First-principles data

According to revPBE+D3, the Au3In (100) surface (space group Pmmn, No. 59) (4.7 Å thick) has a density of states within about 0.2 eV of the Fermi level of 0.302 states/eV per atom.
At the DFT-PBEsol level, MgCuAl2 (space group Cmcm) shows a density of states within about 0.2 eV of the Fermi level of 0.283 states/eV per atom.
According to PW91, a two-dimensional structure of SeTeZr (space group P3m1, No. 156) (2 ML) has a density of states within about 0.2 eV of the Fermi level of 0.254 states/eV per atom.
According to DFT-PBEsol, a film, in (001) orientation, of HfPdSi (roughly 11 Å in thickness, outermost Si sites occupied by Pb) has a density of states within about 0.2 eV of the Fermi level of 0.537 states/eV per atom.
At the DFT-PBE level, the CHf2N2Zr (10-10) surface (space group P-3m1, No. 164) (5.6 Å thick) shows a density of states within about 0.2 eV of the Fermi level of 0.500 states/eV per atom.
At the PBE+D3(BJ) level, ZrSnTe4 (space group P2/m) shows a density of states within about 0.2 eV of the Fermi level of 0.446 states/eV per atom.
According to DFT (LDA), the (10-11) surface of hcp Y (space group P63/mmc) (8.2 Å film) has a density of states within about 0.2 eV of the Fermi level of 2.116 states/eV per atom.
According to DFT-PBEsol, Hf2CN (space group P-3m1) has a density of states within about 0.2 eV of the Fermi level of 0.287 states/eV per atom and a mean Fermi velocity of 5.533 10⁵ m/s.
At the DFT (LDA) level, 2H-tantalum disulfide (space group P6_3/mmc, No. 194) shows a density of states within about 0.2 eV of the Fermi level of 0.758 states/eV per atom.
At the DFT-PBEsol level, the GeSiW2 (11-20) surface (space group P-6m2, No. 187) (6.3 Å thick) shows a density of states within about 0.2 eV of the Fermi level of 0.450 states/eV per atom.
At the PBE+SOC level, the NaPb (110) surface (space group P4/mmm, No. 123) (4.8 Å thick) shows a density of states within about 0.2 eV of the Fermi level of 0.533 states/eV per atom.
According to DFT-PBEsol, the titanium monosilicide (010) surface (space group Cmmm, No. 65) (4.1 Å thick) has a density of states within about 0.2 eV of the Fermi level of 0.549 states/eV per atom.
At the DFT-PBEsol level, the niobium disulfide (110) surface (space group P4_2/mnm, No. 136) (8.5 Å thick) shows a density of states within about 0.2 eV of the Fermi level of 0.685 states/eV per atom.
According to DFT-PBE, the CPTiW (11-20) surface (space group R3m, No. 160) (7.8 Å thick) has a density of states within about 0.2 eV of the Fermi level of 0.575 states/eV per atom.
According to DFT-PBEsol, AgCuSn (space group I4/mmm, No. 139) has a density of states within about 0.2 eV of the Fermi level of 0.332 states/eV per atom.
According to RPBE, the cadmium tin arsenide (11-20) surface (space group R-3m, No. 166) (6.0 Å thick) has a density of states within about 0.2 eV of the Fermi level of 0.738 states/eV per atom.
According to LDA (VWN), zirconium nitride (space group P6_3/mmc, No. 194) has a density of states within about 0.2 eV of the Fermi level of 0.257 states/eV per atom.
At the DFT (LDA) level, the Bi2Ni (001) surface (space group C2/m, No. 12) (21.8 Å thick) shows a density of states within about 0.2 eV of the Fermi level of 0.530 states/eV per atom.
At the DFT-PBEsol level, the (001) surface of CuAuSn (space group I4/mmm) (19.4 Å film) shows a density of states within about 0.2 eV of the Fermi level of 0.436 states/eV per atom.
According to DFT (r2SCAN), a two-dimensional structure of NTe2TiZr (space group R3m, No. 160) (2 ML) has a density of states within about 0.2 eV of the Fermi level of 0.391 states/eV per atom.
According to DFT (LDA), the Co2NiSi6 (11-20) surface (space group P-3m1, No. 164) (3.8 Å thick) has a density of states within about 0.2 eV of the Fermi level of 0.481 states/eV per atom.
According to DFT-PBE, the CoGeNiSi (110) surface (space group Pmm2, No. 25) (4.5 Å thick) has a density of states within about 0.2 eV of the Fermi level of 0.890 states/eV per atom.
At the DFT (r2SCAN) level, the fluorite-type Al2Cu (111) surface (space group Fm-3m, No. 225) (9.9 Å thick) shows a density of states within about 0.2 eV of the Fermi level of 0.498 states/eV per atom.
According to PW91, the N2NbZr (11-20) surface (space group P-6m2, No. 187) (9.1 Å thick) has a density of states within about 0.2 eV of the Fermi level of 0.554 states/eV per atom.
At the DFT-PBEsol level, the full-Heusler Co2FeIn (110) surface (6.2 Å thick) shows a density of states within about 0.2 eV of the Fermi level of 0.973 states/eV per atom, a spin polarisation near the Fermi level of -56.89 % and a largest spin moment on one atom of 2.794 μB.
According to DFT-PBEsol, CuSn4 (space group Ccce) has a density of states within about 0.2 eV of the Fermi level of 0.451 states/eV per atom.
According to DFT-PBEsol, the In3Ni2 (0001) surface (space group P-3m1, No. 164) (15.8 Å thick) has a density of states within about 0.2 eV of the Fermi level of 0.362 states/eV per atom.
According to DFT-PBE, the anti-CdCl2-type diyttrium carbide (11-20) surface (3.6 Å thick) has a density of states within about 0.2 eV of the Fermi level of 0.931 states/eV per atom.
According to WC, the indium (0001) surface (space group P6_3/mmc, No. 194) (19.0 Å thick) has a density of states within about 0.2 eV of the Fermi level of 0.495 states/eV per atom.
According to PBE+D3(BJ), Hf2Se3Te (space group Cm) (remark: doubtful) has a density of states within about 0.2 eV of the Fermi level of 0.109 states/eV per atom.
According to DFT-PBEsol, the (100) surface of HfPtSi2 (space group Pmn21) (4.1 Å film) has a density of states within about 0.2 eV of the Fermi level of 0.436 states/eV per atom.
At the DFT-PBEsol level, a film, in (010) orientation, of titanium digermanide (~11 Å thick) shows a density of states within about 0.2 eV of the Fermi level of 0.536 states/eV per atom.